Computed values

| compound | space group | case | method | remark | result | observed |
|---|---|---|---|---|---|---|
| (100)-oriented cubic perovskite O₃PbTi surface | - | - | r2SCAN+rVV10 | - | ionization energy 5.7 eV | O3PbTi (P4mm): ionisation energy = 6.9 eV (valence band maximum relative to vacuum) |
| triclinic Cr₈Cu₇O₃₂Zn | P1̄, no. 2 | - | r2SCAN+U | - | largest atomic moment 0.73 μB; magnetisation 0.02 T; lead of parallel spins over the best other order -2 meV per magnetic atom | - |
| hexagonal AsCu | P6₃/mmc, no. 194 | - | DFT (r2SCAN) | - | shear modulus 30 GPa; Young's modulus 82 GPa | - |
| monoclinic O₅Sc₂Sr₂ | C2/m, no. 12 | - | r2SCAN+rVV10 | - | net moment 0.0 μB/atom | - |
| (110)-oriented cubic AlCuLiMg surface | F4̄3m, no. 216 | - | DFT (r2SCAN) | - | surface energy 1.1 J/m2 | - |
| orthorhombic AlIO | Pca2₁, no. 29 | - | hybrid DFT (HSE06) | - | calculated band gap 2.8 eV | - |
| orthorhombic GaLaO₃ | - | - | DFT (r2SCAN) | - | calculated band gap 4.3 eV | band gap = 4.4 eV (orthorhombic perovskite) |
| Rh3B | Pnma | (101) surface | DFT (r2SCAN) | - | work function 4.8 eV | - |
| tetragonal Ag₁₆Al₇B₈O₃₂Y | I4̄, no. 82 | - | hybrid DFT (HSE06) | - | net moment 0.0 μB/atom | - |
| tetragonal AlCoMn | I4mm, no. 107 | - | DFT (r2SCAN) | - | bulk modulus 151 GPa | - |
| orthorhombic KO₇P₂Y | Cmcm, no. 63 | - | DFT (r2SCAN) | - | calculated least direct gap 6.03 eV | - |
| (111)-oriented cubic MgMo₂O₄ surface | Fd3̄m, no. 227 | - | band alignment (HSE06, as a correction to r2SCAN+U+rVV10) | about 1.5 eV less on a face of like energy | barrier for electrons from GaAs by HSE06 at the most stable face 2.97 eV | - |
| L10 CoPt | P4/mmm | - | DFT (r2SCAN) | - | elongation of the equilibrium shape 1.02; flatness of the equilibrium shape 1; mean surface energy of the equilibrium shape 1.946 J/m²; formation energy of a 5 nm particle 0.072 eV per atom; sphericity of the equilibrium shape 0.94 | - |
| monoclinic Ag₂HgS₃SeSn | Pc, no. 7 | - | hybrid DFT (HSE06) | - | calculated band gap 1.1 eV | - |
| Zn2Si2As3P | C2 | - | derived from HSE06, and from the study of doping limits (r2SCAN, against HSE06's band edges) | - | span between the two doping limits 1.76 eV | - |
| rhombohedral Ir₃Th | R3̄m, no. 166 | - | DFT (r2SCAN) | - | density 18.36 g/cm³; energy above competing phases -10 meV/atom; cohesive energy 7.55 eV/atom; states at Fermi level 0.59 per eV per atom | - |
| (112̄2)-oriented C40 Si₂Ta surface | - | - | DFT (r2SCAN) | - | work function 4.6 eV | Si2Ta (P6222): work function = 4.71 eV (298 K) |
| monoclinic AlCo₄Ru | C2/m, no. 12 | - | DFT (r2SCAN) | - | energy of formation -0.1 eV/atom | - |
| (114)-oriented tetragonal As₄Cd₂SiSn surface | I4̄, no. 82 | - | r2SCAN+rVV10 | - | surface energy 0.8 J/m2 | - |
| tetragonal CuInMg₂Se₄ | I4̄2m, no. 121 | - | DFT (r2SCAN) | - | shear modulus 20 GPa; Young's modulus 53 GPa | - |
| monoclinic BiF₂₀Sb₃ | C2, no. 5 | - | r2SCAN+rVV10 | - | bulk modulus 20 GPa | - |
| orthorhombic GdLiO₂ | Pnma, no. 62 | - | HSE06, on the structure from r2SCAN, of the electrons alone, at long wavelengths | - | refractive index 1.875; birefringence 0.112 | - |
| YAsO3 | R3m | - | DFT (r2SCAN) | - | energy of formation -2.6 eV/atom | - |
| Sc6Mg2N | Fm-3m | neutral N vacancy, N-rich | DFT (r2SCAN) | - | defect formation energy 4.8 eV | - |